Li2TeO4 in P4122 by r2SCAN shifted to the HSE06 gap -> RI (long-wavelength limit) 1.79, ion-clamped dielectric constant 3.21, index of refraction n for 589 nm light 1.82, double refraction at long wavelengths 0.012, birefringence at a wavelength of 589 nm 0.012, Abbe number Vd 40